First-principles data

near-interfacial V_O defect containing 2 added H atoms, a-HfO2 on a-InGaZnO4, depth in a-InGaZnO4 = 2.0 Å, relative to interface 2; HISS (remark: one site in one model; a nearby site is lower; a lower state of another sort isn't counted; a lower structure may be missing; the passivant doesn't stay bonded at the defect; not checked against measurements); passivation reaction energy (negative if exothermic) exchanging atoms with H2 molecules (Fermi level at mid-gap of amorphous InGaZnO4) -3.70 eV
near-interfacial V_In defect containing 2 added H atoms, a-HfO2 on a-In2O3, depth in a-In2O3 = 3.0 Å, relative to interface 1; r²SCAN (remark: one site in one model; includes a wider rearrangement of the stack; not checked against measurements); passivation reaction energy (negative if exothermic) exchanging atoms with H2 molecules (Fermi level at mid-gap of amorphous In2O3) -4.66 eV
S on As's site with added H near the interface of Al2O3 on As-terminated In0.5Ga0.5As(001), 4.0 Å beneath the top (001) surface of In0.5Ga0.5As, As-terminated, in contact with Al2O3, interface 1; r²SCAN (remark: one site in one model; not checked against measurements); passivation reaction energy (negative if exothermic) exchanging atoms with H2 molecules (Fermi level at mid-gap of In0.5Ga0.5As) 0.50 eV
an O vacancy with added H near the interface of Al2O3 on Ge(001), 0.4 Å into the amorphous Al2O3 from interface 1, the upper (001) face of Ge against Al2O3; HISS (remark: one site in one model; includes a wider rearrangement of the stack; not checked against measurements); passivation reaction energy (negative if exothermic) exchanging atoms with H2 molecules (Fermi level at mid-gap of Ge) -1.24 eV
Si vacancy with added H near the interface of SiO2 on 4H-SiC(11-20), depth 2.3 Å in 4H-SiC, interface 1; HISS (remark: one site in one model; the defect moves or rebonds away from this site; its rebonding leaves an atom further out short of a bond; the passivant doesn't stay bonded at the defect; its depth differs with its charge; not checked against measurements); passivation reaction energy (negative if exothermic) exchanging atoms with H2 molecules (Fermi level at mid-gap of 4H-SiC) -1.21 eV
V_O–2H complex near the o-Hf0.5Zr0.5O2(100)/a-Al2O3 interface, depth in a-Al2O3 = 0.7 Å, relative to interface 1; HSE06 (remark: one site in one model; a lower structure may be missing; not checked against measurements); passivation reaction energy (negative if exothermic) exchanging atoms with H2 molecules (Fermi level at mid-gap of orthorhombic Hf0.5Zr0.5O2) -0.04 eV
N on Si's site with added H near the interface of SiO2 on Si0.75Ge0.25(001) strained to Si, distance from interface 1 into the Si0.75Ge0.25: 2.4 Å; r²SCAN (remark: one site in one model; includes a wider rearrangement of the stack; not checked against measurements); passivation reaction energy (negative if exothermic) exchanging atoms with H2 molecules (Fermi level at mid-gap of Si0.75Ge0.25) -0.24 eV
oxygen-vacancy complex with 2 hydrogen atoms near the interface of Al2O3-capped 4H-SiC(0001), 0.8 Å into a-Al2O3 from interface 1 (a-Al2O3 on Si-face (0001) 4H-SiC); r²SCAN (remark: one site in one model; includes a wider rearrangement of the stack; not checked against measurements); passivation reaction energy (negative if exothermic) exchanging atoms with H2 molecules (Fermi level at mid-gap of 4H-SiC) -0.07 eV
two-Si-coordinated N dangling bond with extra H near the interface of Si3N4 and the polar faces of GaN, 3.3 Å inside the a-Si3N4 layer, measured from interface 1 with the Ga-face (0001) of GaN; HSE06 (remark: one site in one model; the defect moves or rebonds away from this site; a lower structure may be missing; not checked against measurements); passivation reaction energy (negative if exothermic) exchanging atoms with H2 molecules (Fermi level at mid-gap of GaN) -1.61 eV
nitrogen substituting for oxygen together with added hydrogen near the amorphous Al2O3/amorphous In3GaZn2O8 interface, depth in a-In3GaZn2O8 = 0.1 Å, relative to interface 1; HSE06 (remark: one site in one model; includes a wider rearrangement of the stack; its depth differs with its charge; the passivant doesn't stay bonded at the defect; not checked against measurements); passivation reaction energy (negative if exothermic) exchanging atoms with H2 molecules (Fermi level at mid-gap of amorphous In3GaZn2O8) -1.37 eV
N_2O≡Si• dangling bond with added H, near the Si2N2O/Si(001) interface, depth in a-Si2N2O = 3.4 Å, relative to interface 2; HISS (remark: one site in one model; a lower structure may be missing; not checked against measurements); passivation reaction energy (negative if exothermic) exchanging atoms with H2 molecules (Fermi level at mid-gap of Si) -0.25 eV
V_O + H near the interface of amorphous Al2O3 on beta-Ga2O3(-201), depth in a-Al2O3 = 3.1 Å, relative to interface 1; HSE06 (remark: one site in one model; a lower structure may be missing; the passivant doesn't stay bonded at the defect; includes a wider rearrangement of the stack; its depth differs with its charge; not checked against measurements); passivation reaction energy (negative if exothermic) exchanging atoms with H2 molecules (Fermi level at mid-gap of β-Ga2O3) -0.98 eV
N on Si's site with added H near the interface of SiO2 on Si(001) (model 3), 7.3 Å into the Si from interface 1; HISS (remark: one site in one model; the passivant doesn't stay bonded at the defect; not checked against measurements); passivation reaction energy (negative if exothermic) exchanging atoms with H2 molecules (Fermi level at mid-gap of Si) -0.74 eV
an N vacancy with added 2 H near the interface of Al2O3 on GaN(0001), 6.2 Å into the GaN from interface 2, the N face, (000-1), of GaN against Al2O3; HSE06 (remark: one site in one model; not checked against measurements); passivation reaction energy (negative if exothermic) exchanging atoms with H2 molecules (Fermi level at mid-gap of GaN) 0.35 eV
P on Si's site with added H near the interface of Si3N4 on Si(001), 9.3 Å into the Si from interface 1; HISS (remark: one site in one model; the passivant doesn't stay bonded at the defect; its depth differs with its charge; not checked against measurements); passivation reaction energy (negative if exothermic) exchanging atoms with H2 molecules (Fermi level at mid-gap of Si) 1.37 eV
V_O + 2 H near the m-HfO2(001)/a-SiO2 interface, interface 1, 0.2 Å deep in the monoclinic HfO2; r²SCAN (remark: one site in one model; the defect moves or rebonds away from this site; the passivant doesn't stay bonded at the defect; not checked against measurements); passivation reaction energy (negative if exothermic) exchanging atoms with H2 molecules (Fermi level at mid-gap of monoclinic HfO2) 0.00 eV
H-decorated V_N near the interface between SiO2 and the polar GaN surfaces, 5.9 Å deep in GaN, interface 2, N-face (000-1) GaN/SiO2; HISS (remark: one site in one model; the passivant doesn't stay bonded at the defect; not checked against measurements); passivation reaction energy (negative if exothermic) exchanging atoms with H2 molecules (Fermi level at mid-gap of GaN) 0.07 eV
Al on Zn's site with added H near the interface of amorphous Al2O3 on ZnO(11-20), distance from interface 1 into the ZnO: 2.3 Å; r²SCAN (remark: one site in one model; not checked against measurements); passivation reaction energy (negative if exothermic) exchanging atoms with H2 molecules (Fermi level at mid-gap of ZnO) -0.45 eV
V_As–H complex near the interface of Al2O3 with As-terminated GaAs(001), 0.7 Å beneath the top (001) surface of GaAs, As-terminated, in contact with Al2O3, interface 1; r²SCAN (remark: one site in one model; includes a wider rearrangement of the stack; the defect moves or rebonds away from this site; its depth differs with its charge; not checked against measurements); passivation reaction energy (negative if exothermic) exchanging atoms with H2 molecules (Fermi level at mid-gap of GaAs) -0.68 eV